{"compound": "SrPdPt3B", "space_group": "P6/mmm", "method": "DFT-r2SCAN", "shear modulus μ [GPa]": 59.7, "E [GPa]": 159, "Poisson coefficient": 0.33, "mass density [g/cm^3]": 13.1, "K [GPa]": 158, "A^U": 0.23}
{"compound": "SrNiSi2O6", "space_group": "C2/c", "method": "r²SCAN+U", "shear modulus μ [GPa]": 70.0, "E [GPa]": 178, "Poisson coefficient": 0.27, "mass density [g/cm^3]": 4.32, "K [GPa]": 127, "A^U": 0.26}
{"compound": "HfNbZn", "space_group": "Amm2", "method": "DFT-r2SCAN", "shear modulus μ [GPa]": 27.4, "E [GPa]": 77.0, "Poisson coefficient": 0.40, "mass density [g/cm^3]": 10.4, "K [GPa]": 130, "A^U": 32}
{"compound": "Nb3GaSi", "space_group": "Cmmm", "method": "DFT-r2SCAN", "shear modulus μ [GPa]": 116, "E [GPa]": 289, "Poisson coefficient": 0.25, "mass density [g/cm^3]": 7.67, "K [GPa]": 190, "A^U": 0.11}
{"compound": "Y4SbAsS2", "space_group": "P2/m", "method": "DFT-r2SCAN", "shear modulus μ [GPa]": 52.7, "E [GPa]": 130, "Poisson coefficient": 0.23, "mass density [g/cm^3]": 5.29, "K [GPa]": 81.8, "A^U": 0.75}
{"compound": "PtIn6Ge2O9", "space_group": "Fm-3m", "method": "DFT-r2SCAN", "shear modulus μ [GPa]": 56.4, "E [GPa]": 149, "Poisson coefficient": 0.32, "mass density [g/cm^3]": 7.56, "K [GPa]": 140, "A^U": 0.47}
{"compound": "Ca2Pd5P2", "space_group": "P4/mmm", "method": "DFT-r2SCAN", "shear modulus μ [GPa]": 49.8, "E [GPa]": 131, "Poisson coefficient": 0.32, "mass density [g/cm^3]": 7.46, "K [GPa]": 119, "A^U": 0.22}
{"compound": "CaCo2Ga2B", "space_group": "P4/mmm", "method": "DFT-r2SCAN", "shear modulus μ [GPa]": 77.8, "E [GPa]": 191, "Poisson coefficient": 0.23, "mass density [g/cm^3]": 6.03, "K [GPa]": 115, "A^U": 0.41}
{"compound": "β-vanadyl phosphate", "method": "DFT-r2SCAN", "shear modulus μ [GPa]": 37.7, "E [GPa]": 90.5, "Poisson coefficient": 0.20, "mass density [g/cm^3]": 3.23, "K [GPa]": 40.1, "A^U": 1.9}
{"compound": "Ca2CuF8", "space_group": "C2/m", "method": "DFT-r2SCAN", "shear modulus μ [GPa]": 20.8, "E [GPa]": 56.9, "Poisson coefficient": 0.37, "mass density [g/cm^3]": 3.47, "K [GPa]": 71.1, "A^U": 15}
{"compound": "TaVB4", "space_group": "P6/mmm", "method": "DFT-r2SCAN", "shear modulus μ [GPa]": 226, "E [GPa]": 533, "Poisson coefficient": 0.18, "mass density [g/cm^3]": 8.97, "K [GPa]": 269, "A^U": 0.38}
{"compound": "Ti6WRh5", "space_group": "Cmmm", "method": "DFT-r2SCAN", "shear modulus μ [GPa]": 58.7, "E [GPa]": 161, "Poisson coefficient": 0.37, "mass density [g/cm^3]": 9.18, "K [GPa]": 206, "A^U": 0.37}
{"compound": "YWO4", "space_group": "Cmmm", "method": "r²SCAN+U", "shear modulus μ [GPa]": 82.3, "E [GPa]": 216, "Poisson coefficient": 0.31, "mass density [g/cm^3]": 7.13, "K [GPa]": 190, "A^U": 2.8}
{"compound": "NiTi2Te4", "space_group": "C2/m", "method": "DFT-r2SCAN", "shear modulus μ [GPa]": 34.9, "E [GPa]": 84.0, "Poisson coefficient": 0.20, "mass density [g/cm^3]": 6.76, "K [GPa]": 47.0, "A^U": 0.51}
{"compound": "Sc2TiNiCu2Al3", "space_group": "Amm2", "method": "DFT-r2SCAN", "shear modulus μ [GPa]": 53.5, "E [GPa]": 139, "Poisson coefficient": 0.30, "mass density [g/cm^3]": 4.80, "K [GPa]": 117, "A^U": 4.9}
{"compound": "Ba4AsS2", "space_group": "Cmcm", "method": "r²SCAN+rVV10", "shear modulus μ [GPa]": 18.1, "E [GPa]": 46.1, "Poisson coefficient": 0.28, "mass density [g/cm^3]": 4.49, "K [GPa]": 34.1, "A^U": 0.61}
{"compound": "SrIrSbO6", "space_group": "P-31c", "method": "DFT-r2SCAN", "shear modulus μ [GPa]": 43.7, "E [GPa]": 115, "Poisson coefficient": 0.31, "mass density [g/cm^3]": 6.40, "K [GPa]": 90.1, "A^U": 1.1}
{"compound": "Pd5Ga3", "space_group": "Pbam", "method": "DFT-r2SCAN", "shear modulus μ [GPa]": 40.7, "E [GPa]": 113, "Poisson coefficient": 0.38, "mass density [g/cm^3]": 10.6, "K [GPa]": 161, "A^U": 0.51}
{"compound": "SrGeIrO6", "space_group": "P-31c", "method": "DFT-r2SCAN", "shear modulus μ [GPa]": 50.1, "E [GPa]": 131, "Poisson coefficient": 0.31, "mass density [g/cm^3]": 6.16, "K [GPa]": 103, "A^U": 1.0}
{"compound": "SrPd2SiAs", "space_group": "I4mm", "method": "DFT-r2SCAN", "shear modulus μ [GPa]": 44.3, "E [GPa]": 116, "Poisson coefficient": 0.31, "mass density [g/cm^3]": 7.05, "K [GPa]": 99.4, "A^U": 0.39}
{"compound": "LaRuGa3", "space_group": "Pm-3m", "method": "DFT-r2SCAN", "shear modulus μ [GPa]": 56.3, "E [GPa]": 144, "Poisson coefficient": 0.28, "mass density [g/cm^3]": 7.85, "K [GPa]": 107, "A^U": 0.31}
{"compound": "AgIn5S8", "space_group": "C2", "expt.": "AgIn5S8 (spinel, Fd-3m): density = 4.85 g/cm³ (experimental, not X-ray)", "method": "r²SCAN+rVV10", "shear modulus μ [GPa]": 15.3, "E [GPa]": 40.1, "Poisson coefficient": 0.31, "mass density [g/cm^3]": 4.42, "K [GPa]": 34.9, "A^U": 1.5}
{"compound": "Fe2Ni9Sn", "space_group": "P4/mmm", "method": "DFT-r2SCAN", "shear modulus μ [GPa]": 96.0, "E [GPa]": 248, "Poisson coefficient": 0.29, "mass density [g/cm^3]": 9.17, "K [GPa]": 200, "A^U": 0.66}
{"compound": "BaAu2Ga5", "space_group": "C2/m", "method": "DFT-r2SCAN", "shear modulus μ [GPa]": 26.4, "E [GPa]": 70.1, "Poisson coefficient": 0.33, "mass density [g/cm^3]": 8.76, "K [GPa]": 65.8, "A^U": 1.2}
{"compound": "Zr4Os2N", "space_group": "Fd-3m", "method": "DFT-r2SCAN", "shear modulus μ [GPa]": 97.3, "E [GPa]": 252, "Poisson coefficient": 0.29, "mass density [g/cm^3]": 10.6, "K [GPa]": 204, "A^U": 0.01}
{"compound": "lanthanum dititanate pyrochlore", "expt.": "La2Ti2O7 (P21): density = 5.6 g/cm³", "method": "DFT-r2SCAN", "shear modulus μ [GPa]": 94.4, "E [GPa]": 243, "Poisson coefficient": 0.29, "mass density [g/cm^3]": 5.69, "K [GPa]": 189, "A^U": 0.03}
{"compound": "SiTe2 (silicon ditelluride)", "space_group": "P21/c", "expt.": "SiTe2 (phase not stated): density = 4.39 g/cm³", "method": "r²SCAN+rVV10", "shear modulus μ [GPa]": 8.0, "E [GPa]": 20.5, "Poisson coefficient": 0.27, "mass density [g/cm^3]": 4.66, "K [GPa]": 14.5, "A^U": 6.3}
{"compound": "Sr2Zn3AlSn4", "space_group": "P-4m2", "method": "DFT-r2SCAN", "shear modulus μ [GPa]": 21.6, "E [GPa]": 57.2, "Poisson coefficient": 0.32, "mass density [g/cm^3]": 5.85, "K [GPa]": 53.1, "A^U": 3.5}
{"compound": "Ca2BiO2(AsO4)", "space_group": "Cmc21", "method": "DFT-r2SCAN", "shear modulus μ [GPa]": 32.3, "E [GPa]": 84.1, "Poisson coefficient": 0.30, "mass density [g/cm^3]": 5.20, "K [GPa]": 66.0, "A^U": 1.3}
{"compound": "BaBeF4", "space_group": "Pnma", "method": "DFT-r2SCAN", "shear modulus μ [GPa]": 19.0, "E [GPa]": 51.5, "Poisson coefficient": 0.36, "mass density [g/cm^3]": 4.49, "K [GPa]": 60.1, "A^U": 3.3}
{"compound": "SrIr2B2", "space_group": "Fddd", "method": "DFT-r2SCAN", "shear modulus μ [GPa]": 72.6, "E [GPa]": 192, "Poisson coefficient": 0.32, "mass density [g/cm^3]": 10.7, "K [GPa]": 178, "A^U": 0.74}
{"compound": "NiAu2F8", "space_group": "C2", "method": "r²SCAN+U+rVV10", "shear modulus μ [GPa]": 15.8, "E [GPa]": 42.1, "Poisson coefficient": 0.33, "mass density [g/cm^3]": 6.61, "K [GPa]": 34.9, "A^U": 5.7}